cubic Au7 Bi1 [Fm-3m], neutral Au monovacancy (next to 10 Au and 2 Bi), 32 atoms/cell by r2SCAN -> mean outward displacement of first-shell atoms from the defect site -0.054 Å, maximum host-atom displacement Δr_max 0.283 Å
hexagonal Ba5 Ga5 Si1 [P-6m2], neutral Si on the Ga site (4-fold site), 33 atoms/cell by r2SCAN -> mean outward displacement of first-shell atoms from the defect site -0.023 Å, maximum host-atom displacement Δr_max 0.054 Å
Ti8ZnSb2 [P-1], neutral Ti vacancy (site 3 of 4), 33-atom cell by r2SCAN -> mean outward displacement of first-shell atoms from the defect site -0.027 Å, maximum host-atom displacement Δr_max 0.183 Å
tetragonal Ir1 Rh1 Y2 [P4/mmm], neutral Ir on the Rh site, 32 atoms/cell by r2SCAN -> mean outward displacement of first-shell atoms from the defect site 0.000 Å, maximum host-atom displacement Δr_max 0.009 Å
tetragonal Ca1 Cu1 Ge2 Pt1 [I-4m2], neutral Pt on the Ge site, 25 atoms/cell by r2SCAN -> mean outward displacement of first-shell atoms from the defect site 0.176 Å, maximum host-atom displacement Δr_max 0.325 Å
orthorhombic In2 Mo1 O8 Sn1 [Cmmm], neutral In monovacancy, 24 atoms/cell by r2SCAN -> mean outward displacement of first-shell atoms from the defect site 0.124 Å, maximum host-atom displacement Δr_max 0.646 Å
trigonal Ga3 Pt1 Sn2 Y3 [P31m], neutral Sn monovacancy, 27 atoms/cell by r2SCAN -> mean outward displacement of first-shell atoms from the defect site -0.145 Å, maximum host-atom displacement Δr_max 0.193 Å
trigonal N3 Nb1 Ti1 W1 [P3m1], neutral N monovacancy (next to 3 Nb and 3 Ti), 24 atoms/cell by r2SCAN -> mean outward displacement of first-shell atoms from the defect site 0.033 Å, maximum host-atom displacement Δr_max 0.044 Å
hexagonal Mo1 Ni3 [P63/mmc], neutral Mo on the Ni site, 24 atoms/cell by r2SCAN -> mean outward displacement of first-shell atoms from the defect site 0.038 Å, maximum host-atom displacement Δr_max 0.082 Å
SnGeBi2Te5 [R3m], neutral Ge vacancy, 36-atom cell by r2SCAN+rVV10 -> mean outward displacement of first-shell atoms from the defect site -0.039 Å, maximum host-atom displacement Δr_max 0.281 Å
tetragonal Br4 Cl2 Mn1 Tl2 [I4/mmm], neutral Br monovacancy, 36 atoms/cell by r2SCAN -> mean outward displacement of first-shell atoms from the defect site 0.012 Å, maximum host-atom displacement Δr_max 0.484 Å
rhombohedral Ba1 Cr2 O8 Tl2 [R-3m], neutral Tl monovacancy, 26 atoms/cell by r2SCAN -> mean outward displacement of first-shell atoms from the defect site -0.080 Å, maximum host-atom displacement Δr_max 0.321 Å
tetragonal Ag4 Hf1 Sc1 [P4/mmm], neutral Sc monovacancy, 24 atoms/cell by r2SCAN -> mean outward displacement of first-shell atoms from the defect site -0.067 Å, maximum host-atom displacement Δr_max 0.086 Å
orthorhombic Mo1 Ni1 Ru1 W1 [Pmmm], neutral W on the Ni site, 32 atoms/cell by r2SCAN -> mean outward displacement of first-shell atoms from the defect site 0.057 Å, maximum host-atom displacement Δr_max 0.073 Å
orthorhombic Fe1 Mn3 Ni6 Pt2 [Pmm2], neutral Mn on the Pt site (next to 1 Fe, 3 Mn and 8 Ni), 24 atoms/cell by PBEsol -> mean outward displacement of first-shell atoms from the defect site -0.020 Å, maximum host-atom displacement Δr_max 0.053 Å
cubic Mo1 Nb2 V1 [Fm-3m], neutral Nb on the Mo site, 32 atoms/cell by r2SCAN -> mean outward displacement of first-shell atoms from the defect site 0.035 Å, maximum host-atom displacement Δr_max 0.035 Å
tetragonal As3 Cu1 Ni4 Y2 [P-4m2], neutral Ni monovacancy (site 2 of 3), 30 atoms/cell by r2SCAN -> mean outward displacement of first-shell atoms from the defect site -0.025 Å, maximum host-atom displacement Δr_max 0.045 Å
Pd5InGe [P4/mmm], neutral Pd-on-In antisite, 28-atom cell by r2SCAN -> mean outward displacement of first-shell atoms from the defect site -0.023 Å, maximum host-atom displacement Δr_max 0.037 Å
orthorhombic As3 Ga4 Sb1 [Pmm2], neutral Ga monovacancy (next to 4 As), 32 atoms/cell by r2SCAN -> mean outward displacement of first-shell atoms from the defect site -0.102 Å, maximum host-atom displacement Δr_max 0.203 Å
tetragonal Ba1 Bi2 Zn2 [I4/mmm], neutral Ba monovacancy, 25 atoms/cell by r2SCAN -> mean outward displacement of first-shell atoms from the defect site -0.019 Å, maximum host-atom displacement Δr_max 0.098 Å
tetragonal Ba1 Cu2 O4 [I41/a], neutral O monovacancy, 28 atoms/cell by r2SCAN -> mean outward displacement of first-shell atoms from the defect site 0.152 Å, maximum host-atom displacement Δr_max 0.904 Å
tetragonal Ni3 Rh1 Sb4 Sr2 [P-4m2], neutral Ni monovacancy (5-fold site), 30 atoms/cell by r2SCAN -> mean outward displacement of first-shell atoms from the defect site 0.067 Å, maximum host-atom displacement Δr_max 0.212 Å
monoclinic Ge2 Sc1 [C2/c], neutral Ge monovacancy (site 1 of 3), 48 atoms/cell by r2SCAN -> mean outward displacement of first-shell atoms from the defect site 0.010 Å, maximum host-atom displacement Δr_max 0.069 Å
AgC4NH3I [P-1], neutral C vacancy (site 4 of 4), 60-atom cell by r2SCAN+D3(BJ) -> mean outward displacement of first-shell atoms from the defect site -1.052 Å, maximum host-atom displacement Δr_max 1.147 Å